First-principles data

- Sn<sub>6</sub>Cu<sub>3</sub>Ag<sub>2</sub>Pd in P3m1: PET-OMat-S (machine-learned potential) (remark: without LO-TO splitting) highest optical phonon frequency at Γ 207 cm-1
- Cu4In3Sn2Sb in P3m1: SevenNet-l3i5 (machine-learned potential) (remark: without LO-TO splitting) highest optical phonon frequency at Γ 165 cm-1
- Al<sub>5</sub>CuFe<sub>4</sub> in P4/mmm: EAM (force field) (remark: without LO-TO splitting) highest optical phonon frequency at Γ 274 cm-1
- PbSnSe3 in Amm2: MACE-MPA-0 (machine-learned potential) (remark: doubtful: it relaxed to a cell whose proportions differ from the given one's by over 8%; without LO-TO splitting) highest optical phonon frequency at Γ 138 cm-1
- VTiTa<sub>2</sub>O<sub>8</sub> in Cmmm: PET-OMat-S (machine-learned potential) (remark: without LO-TO splitting) highest optical phonon frequency at Γ 776 cm-1
- Ga<sub>2</sub>Al<sub>4</sub>AsBi<sub>5</sub> in P3m1: PBEsol (remark: without LO-TO splitting) highest optical phonon frequency at Γ 329 cm-1
- Fe2Cr3O12 in P21/c, on the lattice of Fe2Se3O12: PBEsol (remark: without LO-TO splitting) highest optical phonon frequency at Γ 988 cm-1
- RhRuP in F-43m: PET-OMat-S (machine-learned potential) (remark: without LO-TO splitting) highest optical phonon frequency at Γ 334 cm-1
- SnGe<sub>3</sub> in P-4m2: PET-OMat-S (machine-learned potential) (remark: without LO-TO splitting) highest optical phonon frequency at Γ 248 cm-1
- Hg<sub>6</sub>TeS<sub>5</sub> in P31m: PBEsol (remark: without LO-TO splitting) highest optical phonon frequency at Γ 277 cm-1
- HgF in I4/mmm: LDA (remark: without LO-TO splitting) highest optical phonon frequency at Γ 343 cm-1
- SnNb<sub>2</sub> in I4/mmm: PBEsol (remark: without LO-TO splitting) highest optical phonon frequency at Γ 215 cm-1
- Al<sub>2</sub>GaYN<sub>4</sub> in C2/m: SevenNet-0 (machine-learned potential) (remark: without LO-TO splitting) highest optical phonon frequency at Γ 696 cm-1
- FeRuP<sub>2</sub> in P2<sub>1</sub>/m: PET-OMat-S (machine-learned potential) (remark: without LO-TO splitting) highest optical phonon frequency at Γ 426 cm-1
- Gd<sub>6</sub>As<sub>2</sub>P<sub>3</sub>Te in C2/m: PBEsol (remark: without LO-TO splitting) highest optical phonon frequency at Γ 290 cm-1
- Mo<sub>3</sub>NbTa<sub>2</sub> in R-3m: HSE06 (remark: without LO-TO splitting) highest optical phonon frequency at Γ 380 cm-1
- Zn6TiO8 in Fm-3m: SevenNet-0 (machine-learned potential) (remark: without LO-TO splitting) highest optical phonon frequency at Γ 585 cm-1
- C<sub>6</sub>N<sub>6</sub>O<sub>3</sub> in P2<sub>1</sub>/c, at 2 GPa: rVV10 (remark: without LO-TO splitting) highest optical phonon frequency at Γ 2259 cm-1
- CuNiRhRu in Cmm2: PET-OMat-S (machine-learned potential) (remark: without LO-TO splitting) highest optical phonon frequency at Γ 255 cm-1
- InCuIrTa in F-43m: vdW-DF-C09 (remark: without LO-TO splitting) highest optical phonon frequency at Γ 192 cm-1
- Al2BiO5 in C2/c: MACE-MPA-0 (machine-learned potential) (remark: without LO-TO splitting) highest optical phonon frequency at Γ 671 cm-1
- Pt<sub>6</sub>Hf<sub>2</sub>C in Fm-3m: PET-OMat-S (machine-learned potential) (remark: without LO-TO splitting) highest optical phonon frequency at Γ 429 cm-1
- Al<sub>2</sub>Ir<sub>2</sub>FeMnNb<sub>2</sub> in P-4m2: PBEsol (remark: without LO-TO splitting) highest optical phonon frequency at Γ 360 cm-1
- Pt<sub>3</sub>Te<sub>2</sub> in R32: PET-OMat-S (machine-learned potential) (remark: without LO-TO splitting) highest optical phonon frequency at Γ 169 cm-1